First-principles data

## SiC in P6₃mc, No. 186, single Shockley stacking fault (1,3) on (0001), 4H polytype, Zhdanov numbers counted towards the Si face
HSE06 on r2SCAN geometries results
electron potential-energy step across the fault, towards the cation face: -0.002 eV

## α-quartz SiO₂ in P3₂21, No. 154, Ga at an interstitial site, in the lowest form on its migration path
DFT (PBEsol) results
remark: a rival form or path lies close; not checked against measurements
ΔV_rel (q = +3, EF = EV): -7.0 Å3
relaxation volume ΔV_rel of the +3 charge state, Fermi energy at the conduction band edge: 30.6 Å3

## reaction CH₃CH₂CH₂(a) → CH₃CHCH₂(a) + H(a) on IrSi(011), Si termination, b < a < c axis convention
RPBE//rev-vdW-DF2 results
remark: not checked against measurements
reaction energy for separately adsorbed reactants and products: 0.73 eV

## tetragonal SrTiO3 in I4/mcm, Cu on Ti's site, charge -1, spin 1, about C1 symmetry, nucleus: Ti with 6 O at 1.91 to 2.01 Å, 3.9 Å from the atom with the most spin, mean of 3 alike
DD-PBE0 on HSE06 geometries results
remark: not checked against measurements; some of the distortion may be the host's own
e²qQ/h of ⁴⁷Ti: -4.67 MHz

## model 2 of the SiO₂/Si(001) interface, O atom (bonded to 2 Si at 1.61 to 1.62 Å with an angle of 159°; 3.5 Å from the defect's centre; 0.2 Å into the Si from the interface) at a Si dangling bond (backed by three O) (charge 0; spin moment 1 μB; 2.6 Å into the amorphous SiO2 from the interface) in a stack
HSE06 hybrid DFT results
remark: one small model of the interface
net charge on O from ground-state IAO population analysis: -0.91 e

## amorphous In-Ga-Zn-O (In:Ga:Zn = 1:1:4), H on metal at an O vacancy holding one H (charge -1; with two electrons trapped on metals)
HSE06 on r2SCAN geometries results
remark: such values missed their lab check, which had only other elements; a learned potential made the glass; most sites may ionize in a larger cell; some sites include a lasting rearrangement of the glass; most sites are probably less stable than at charge +1
site-averaged ²H NMR quadrupolar coupling magnitude C_Q (12 sites): 0.064 MHz
min. absolute ²H QCC (C_Q, 12 sites): 0.050 MHz
magnitude of the ²H NQCC C_Q, highest of 12 sites: 0.086 MHz
1σ dispersion in the magnitude of C_Q (e²qQ/h) for ²H over 12 sites: 0.012 MHz
size of the quadrupole coupling C_Q of ²H (mean over the 3 sites where it's bonded to 1 Ga and 1 Zn): 0.066 MHz
size of the quadrupole coupling C_Q of ²H (mean over the 5 sites where it's bonded to 2 Zn): 0.064 MHz

## substrate-free Hf₀.₅Zr₀.₅O₂ film 5 cation layers thick, cut parallel to the (211) plane of the antipolar Pbca crystal, indexed on a 10.0 × 5.2 × 5.1 Å cell, Hf and Zr in alternate planes, with 4 H2O taken up on each face per 90 Å² cell
one-shot HSE06 on r2SCAN+rVV10 orbitals and geometries results
remark: not checked against measurements; sensitive to the arrangement of H
ionisation potential shift relative to the clean slab (measured from the bulk valence band maximum, averaged over the two faces): -0.88 eV

## amorphous In-Ga-O with In:Ga = 2:1, In atom (bonded to 5 O at 2.04 to 2.24 Å), defect-free, quenched sample 1
r2SCAN with semicore states results
remark: such values missed their lab check, which had only other elements; a learned potential made the glass
indium-115 quadrupolar coupling C_Q: 234 MHz

## low-density amorphous structure of InGaZnO₄ at 5.24 grams per cubic centimetre, In atom (bonded to 5 O; 2.82 Å from the defect) at interstitial H (charge -1; as H on metal; nearest metals Zn at 1.8 Å, In at 1.9 Å, Zn at 2.7 Å, Ga at 2.7 Å and In at 2.8 Å)
HSE06 on r2SCAN geometries results
remark: such values missed their lab check, which had only other elements; a learned potential made the glass; usually not the lowest form at this charge; includes a lasting rearrangement of the glass
indium-115 quadrupolar coupling C_Q: 307 MHz

## OH-terminated amorphous HfO₂ (6.7 OH nm⁻²), reaction HfCl4 → HfCl3* + Cl* at a full inhibitor layer of ethanol (bound by EtOH + OH* → C2H5O* + H2O; 5.9 per nm²), less one molecule per cell,, 1.19 nm² cell, gas at 10 Pa
transition-state theory on r2SCAN+rVV10 results
remark: not checked against measurements; one patch of a glass that a learned potential made; the product can fall back, so it assumes a further step that takes 1 s; the top may be a constrained point on the way into the layer; with estimated vibrations
log10 of the net rate per site in s⁻¹ at 150 °C, ignoring competing reactions: -2.9
log10 of the net rate per site in s⁻¹ at 250 °C, ignoring competing reactions: -4.9
log10 of the net rate per site in s⁻¹ at 350 °C, ignoring competing reactions: -6.3

## gas-phase reaction CH3F → CH3 + F
CCSD(T)//PBE0-D3(BJ) results
remark: not checked against measurements
reaction enthalpy at 298 K: 455.2 kJ/mol

## Cl⁺ fragment ion production via e⁻ + CCl₂I → CClI + Cl⁺ + 2e⁻ in the gas phase
B2GP-PLYP-D3(BJ)//ωB97X-D3(BJ) results
remark: not checked against measurements
thermochemical threshold Eth(0 K): 15.92 eV

## organosilica glass (SiCOH) with Si:CH3 = 3:2 (model composition Si₂₇C₁₈O₄₅H₅₄), one Ne atom, at one cell's lowest site, centred 2.25 Å from the nearest atom of the undisturbed glass, closest contact Ne to H 2.54 Å, at rest
r2SCAN+rVV10 results
remark: the glass is a bond-switching model
net charge on the Ne atom by Bader partitioning: -0.02 e
maximum atomic displacement of the glass: 0.33 Å
deformation energy of the glass: 0.00 eV

## neutral La atom interacting with a neutral Ir atom in vacuum, lowest electronic state found, relative to the separate atoms
scalar-relativistic r2SCAN results
remark: not checked against measurements; r2SCAN's free La atom has a configuration that isn't the lowest in ωB97M-V; lacks spin-orbit coupling, which matters here
energy relative to the separated atoms at R = 1.8 Å: -2.353 eV
energy relative to the separated atoms at R = 2 Å: -6.345 eV

## bcc W(110) / D022 Al3Nb(112) junction, listed from the bottom up, matched at 12:3 surface cells, strained by up to 1%, close-packed rows parallel
r2SCAN + Landauer transport results
remark: this method missed its lab check on sharp joins of pure metals; an idealized interface; sensitive to the cell, as the crystal has few channels
resistance-area product: 11.6 fΩ m²
mean electron reflection probability for incidence from the lower W: 93.0 %
average reflection probability of electrons arriving from the overlying Al₃Nb: 41.8 %
area-normalised Landauer conductance, G/A: 0.05789 ×10¹⁵ S/m²

## the gas-phase reaction WCl6 + HF → WFCl5 + HCl
CCSD(T)//PBE0-D3(BJ) results
reaction enthalpy at 298 K: -23.1 kJ/mol